Computed values

Compound	Space group	Case	Functional	Remark	Result
Ta6 cluster adsorbed on clean GaN(10-10)	-	adsorbed without reacting with the surface	rev-vdW-DF2	the same calculation in r2SCAN+rVV10 missed its lab check; a larger cell may hold a lower, longer shape; rests on an intact structure that is metastable against reacting with the surface; the flat form isn't level	energy of the heaped or upright form less the flat-lying form 0.53 eV
a-SiO2 with a free-OH surface coverage of 1.4 groups/nm²	-	etch step (*O)2SiF2 + H2O(g) → (*O)SiF2(OH) + *OH (H2O breaking the Si-O back bond; once the site has reacted with 1 HF), at the silicon atom that originally has 1.58 and 1.58 Å Si-F bonds and 1.59 and 1.60 Å Si-O bonds, losing the 1.60 Å bond, 1.45 nm² per cell	HSE06-D3(BJ)//r2SCAN+rVV10	not checked against measurements; one patch of a glass that a learned potential made; one site of one small amorphous model; the surface is metastable, as it has a lower form	binding energy of the reactant to the surface (negative if bound) -0.35 eV; product energy relative to the separated reactants -0.06 eV; reaction energy at the most favourable site found (product relative to separated reactants) -0.53 eV
β-ZrF4(100) surface	-	ligand transfer F* + AlCl(CH3)2 → CH3* + AlFCl(CH3), which hands CH3 to a top Zr atom (originally bonded to 6 F; already with 2 CH3 in place of as many F), cell area 1.54 nm²	HSE06-D3(BJ)//r2SCAN+rVV10	not checked against measurements; the ligand ends on another atom	ΔE_rxn (separated reactants → separated products) 1.30 eV; reaction energy of the product desorption step 0.73 eV
amorphous InGaZnO4 (cooled at 3 K/ps)	-	O atom (neighbours In at 2.10 Å (which has 5 O), In at 2.14 Å (6 O), In at 2.15 Å (6 O); 2.76 Å from the defect) at an O vacancy holding one H (charge +1; as H on metal; the missing O was bonded to 2 In and 1 Ga; nearest metals Ga at 1.9 Å, In at 2.0 Å, In at 2.4 Å, Ga at 3.3 Å and Zn at 3.4 Å)	HSE06 ΔSCF on r2SCAN geometries	not checked against measurements; a learned potential made the glass; without the cell's charged background, about 0.2 eV higher per unit of positive charge	O 1s XPS binding energy shift vs. the mean over O atoms in the defect-free film -0.44 eV
I2 stacking fault on (0001) in a random wurtzite Al0.833In0.167N alloy	-	no solute enrichment or depletion	HSE06 on r2SCAN geometries	the same calculation in r2SCAN missed its lab check	stacking fault energy 157 mJ/m²
polar orthorhombic (Pca21) HfO2 with Ti on 6.25% of the cation sites	-	(001) film, -1% biaxial strain, Hf30Ti2O64 SQS cell, homogeneous polarization switching via Pbcm with O crossing the cation planes	r2SCAN	not checked against measurements	transition-state energy for polarization switching, relative to the initial polar state 160.7 meV per formula unit; energy of the switched state relative to the initial state, with the dopant sites unchanged 0.1 meV per formula unit; half of the polarisation reversal 2P_s along the c-axis 68.9 μC/cm2
clean NiAl(110)	-	surface Al atom (bonded to 6 Ni and 4 Al, and to O of the adsorbate; 0.1 Å above the adsorbate-free surface's top heavy atom; one of 2 alike) beside intact adsorbed HCHO, adsorbate coverage of 1.08 per nm²	PBEsol ΔSCF on r2SCAN+rVV10 geometries	its lab check passed, but had no case like this; its calibration, in a metal, may not carry over	EB(Al 2p3/2) (EF = 0, calibrated to one experimental line) 72.85 eV
the gas-phase reaction IrCl(CO)2 + NH3 → Ir(NH2)(CO)2 + HCl	-	-	transition-state theory on CCSD(T)//PBE0-D3(BJ)	not checked against measurements; the saddle lies below the separated products; a lower saddle may have been missed; the barrier from the reactants' complex may be much higher	log10 of the rate per molecule in s⁻¹ at a co-reactant partial pressure of 100 Pa and 200 °C -3.0; log10 of the rate per molecule in s⁻¹ at a co-reactant partial pressure of 100 Pa and 300 °C -2.1; log10 of the rate per molecule in s⁻¹ at a co-reactant partial pressure of 100 Pa and 400 °C -1.4
amorphous InZnO_x (In/Zn = 1/1)	-	O atom (bonded to 3 In and 1 Zn at 2.08 to 2.25 Å), quenched, defect-free, sample ID 2	HSE06 on r2SCAN geometries	such values missed their lab check; a learned potential made the glass	nuclear quadrupole coupling constant C_Q of ¹⁷O -3.05 MHz
bare W(110)	-	reaction [C8H18O3P]H* + HfCp(NMe2)3 → [C8H18O3P]Hf(C5H5)(NMe2)2* + HNMe2 (HfCp(NMe2)3 = (cyclopentadienyl)tris(dimethylamido)hafnium) at a full inhibitor layer of octylphosphonic acid (bound by OctPO3H2 → PC8H18O3* + ½ H2; 5.4 per nm²), 1.48 nm² cell, gas at 10 Pa	transition-state theory on optB88-vdW//r2SCAN+rVV10	not checked against measurements; from a constrained structure, not a true saddle; the final products' energy is unknown; with estimated vibrations	log10 of the site-normalised net rate (s⁻¹) at 150 °C, parallel reactions not considered -114.6; log10 of the site-normalised net rate (s⁻¹) at 250 °C, parallel reactions not considered -94.0; log10 of the site-normalised net rate (s⁻¹) at 350 °C, parallel reactions not considered -80.1
cation-deficient wurtzite AlN with 2.08% of cation sites vacant to compensate Si on 6.25% of cation sites	-	film orientation (0001), -3% biaxial strain, Al44Si3N48 simulation cell, one quasi-random structure	r2SCAN	the same calculation in r2SCAN+rVV10 missed its lab check	high-frequency relative permittivity ε∞ perpendicular to c 4.13; ε∞ (E ∥ c) 4.39
ferroelectric o-phase (Pca21) Hf0.5Zr0.5O2 (001) layer between two grounded Mo (110) contacts	-	8 cation planes thick, ordered alloy, bcc Mo strained to fit the film, abrupt single-domain model, polarization counted from cubic fluorite, with W in place of all the outermost cations and 1 O added for each outermost cation at its top interface, at the bottom electrode	PBEsol with a finer k-mesh on r2SCAN+rVV10 geometries	the same calculation in r2SCAN+rVV10 missed its lab check; includes any change in the interface's bonding	electron barrier change ΔΦn upon polarization switching (away from the electrode minus toward it) 0.18 eV
hydroxylated monoclinic ZrO2(-111) facet bearing 4.5 bridging OH groups per square nanometer	-	reaction butanal → C4H8O* (in which its C bonds to the surface's O), 1.33 nm² surface unit cell, gas-phase pressure of 10 Pa	transition-state theory on HSE06-D3(BJ)//r2SCAN+rVV10	r2SCAN+rVV10 missed its lab check on sticking probabilities; a higher saddle may lie on the way; includes a rearrangement of the surface; no saddle was found	log10 of the one-way (forward) rate per site in s⁻¹ at 250 °C, with no reverse reaction 4.4
tetragonal (P42/nmc) HfO2 with C on 6.25% of the cation sites	-	stress-free, one quasi-random Hf30C2O64 cell	HSE06	the same calculation in r2SCAN+rVV10 missed its lab check; the tetragonal cell is distorted, and is tetragonal only on average; the cell is held, and may deform if free	mean strain-clamped static permittivity, electronic plus ionic 29.3; smallest principal component of the clamped static dielectric tensor 21.4; second-largest principal static permittivity at constant strain 31.6; highest principal component of the static clamped-strain permittivity 34.9
F⁻ production by DEA to gas-phase MoF2Cl4 with MoFCl4 as the neutral fragment	-	-	r2SCAN-D4//ωB97X-D3(BJ)	not checked against measurements	thermochemical threshold at 0 K 0.06 eV
Si(100)-(2×1), with one H on each dimer atom	-	reaction SiH3(NSi2H6) → SiH3* + NSi2H6* (opening one of the surface's Si-Si bonds), 1.18 nm² cell, gas at 10 Pa	transition-state theory on optB88-vdW//r2SCAN+rVV10	r2SCAN+rVV10 missed its lab check on sticking probabilities; the product can fall back, so it assumes a further step that takes 1 s; with estimated vibrations	log10 of the site-normalised net rate (s⁻¹) at 150 °C, parallel reactions not considered -17.7; log10 of the site-normalised net rate (s⁻¹) at 250 °C, parallel reactions not considered -14.7; log10 of the site-normalised net rate (s⁻¹) at 350 °C, parallel reactions not considered -13.2; log10 of the site-normalised net rate (s⁻¹) at 450 °C, parallel reactions not considered -13.3
H interstitial in amorphous In-Ga-Zn-O (In:Ga:Zn = 2:1:3)	-	averaged across samples, EF at the CBM, relative to half the H2 energy	r2SCAN	a learned potential made the glass; the activation energy is too high, to judge by measurements	E_f + Em (lowest formation energy, long-range migration barrier), q = +1 -0.07 eV
orthorhombic nickel monosilicide	Pnma	freestanding NW (wire axis ∥ [010], D = 0.43 nm), 4 atoms per unit cell, composition Ni2Si2	r2SCAN	-	fraction of bulk bonds broken in the ideal cut (bond cutoff 2.72 Å) 56 %; undercoordinated atom fraction (as cut, before relaxation) 100 %
HF-assisted hydrolysis of the Si–N bond in the silicon nitride cluster model SiF3-N(SiH3)2 in aqueous solution	-	extra explicit waters: 3, etchant: 1 M, mechanism: associative	B3LYP-D4/C-PCM	this method missed its lab check; a structure keeps a stray imaginary mode; ωB97M-V's Si-N barriers are far below those from measured etch rates	rise in G at 25 °C evaluated between the same two points as the ωB97M-V barrier 64.1 kJ/mol
fluorite-type lanthanum dihydride	Fm-3m	r²SCAN geometry	PBEsol	-	average carrier speed at the Fermi level 5.18 ×10⁵ m/s
tetragonal Re2Al	I4/mmm	aluminum-on-rhenium-site plus rhenium monovacancy pair	r2SCAN	this method missed its lab check on diffusion in compounds; uses lower magnetic states in which it wasn't relaxed	Em in the basal plane 2.53 eV; Ea for diffusion in the a–b plane, formation energy included, stoichiometric material at 300 °C 5.59 eV
the reaction Al(CH3)3Cl* → Al(CH3)3* + Cl* on Al/Rh-terminated RhAl(110)	-	-	rev-vdW-DF2	this method puts whole depositions too far uphill; a pose with a barely broken bond is lower	ΔE of reaction with adsorbates at infinite separation -0.50 eV
monoclinic Al7BN8	Cm	vanadium substitutional on Al, ordered alloy, Wyckoff position 4b, coordinated by 4 N at an average distance of 1.90 Å	DD-RSH-CAM	less sure for a partly filled d or f shell; this method missed its lab check	(0/−) defect level above the top of the valence band 4.75 eV; (0/−) defect level below the bottom of the conduction band 1.17 eV
the gas-phase dissociative ionization e⁻ + SnCl4(NHMe2) → SnCl3(NHMe2)⁺ + Cl + 2 e⁻	-	-	B2GP-PLYP-D3(BJ)//ωB97X-D3(BJ)	not checked against measurements	thermochemical threshold at 0 K 9.99 eV
gas-phase dissociative ionization e⁻ + AlH2(hmds) → AlH2 + hmds⁺ (rearranged) + 2 e⁻	-	hmds: bis(trimethylsilyl)amido	PBE0-D3(BJ)//ωB97X-D3(BJ)	not checked against measurements	thermochemical threshold at 0 K 10.19 eV
Mo(Ru) Σ3 (112)/[1-10] symmetric tilt grain boundary, bcc Mo host with Ru at the boundary	-	1 solute atom per 0.73 nm²	RPBE	the same calculation in r2SCAN missed its lab check	ΔE_seg for the most stable segregation site, bulk Mo substitutional reference (negative = attractive) -0.41 eV
surface reaction CH3OH_ads → CH3O_ads + H_ads on single-crystal Rh(111)	-	-	optB88-vdW//rev-vdW-DF2	not checked against measurements	ΔE of reaction with adsorbates at infinite separation -0.15 eV
O atom transfer from adsorbed OSiO to the Al-terminated Al3Ti(110) surface, leaving SiO*	-	-	rev-vdW-DF2	this method missed its lab check; the surface itself rearranges	activation energy from the adsorbed reactant 0.37 eV
MFM capacitor at V = 0 (film: Pca21 Hf0.5Zr0.5O2 (001), both electrodes: TiN (111) with Ti termination)	-	10 cation planes thick, ordered alloy, rock-salt TiN strained to fit the film, abrupt single-domain model, polarization counted from cubic fluorite, planes counted from the interface that the polarization points away from	r2SCAN+rVV10	not checked against measurements; the film became distorted at an interface	layer-resolved density of states at EF for cation layer 1 0.23 per eV per cation; layer-resolved density of states at EF for cation layer 2 0.013 per eV per cation; layer-resolved density of states at EF for cation layer 3 0.0018 per eV per cation; layer-resolved density of states at EF for cation layer 4 0.00017 per eV per cation; layer-resolved density of states at EF for cation layer 5 6.2e-05 per eV per cation; layer-resolved density of states at EF for cation layer 6 0.00023 per eV per cation
free-standing wurtzite (P6_3mc) ZnO(10-10) slab with 6 cation layers	-	2×1 slab model with a 34 Å² cross section, 2 H2O added to each of its two faces	r2SCAN+rVV10	this method missed its lab check	surface energy per unit area (mean of both faces, relative to the crystal and free H2O at 0 K) -0.14 J m-2; binding energy per adsorbed H2O relative to the pristine film (negative for favorable binding) -1.505 eV
the reaction SiH3* → SiH2* + H* on Si-terminated Mo5Si3(110)	-	-	RPBE//rev-vdW-DF2	not checked against measurements	ΔE of reaction with adsorbates at infinite separation 0.01 eV
missing O atom near the interface of amorphous HfO2 with amorphous SiO2	-	2.7 Å deep in amorphous HfO2 measured from interface 1, site bonded to 3 Hf atoms, Fermi level at its own VBM, O2 molecules as reservoir	HSE06	one site in one model; not converged with the cell's size; not checked against measurements	formation energy, charge state +1 2.16 eV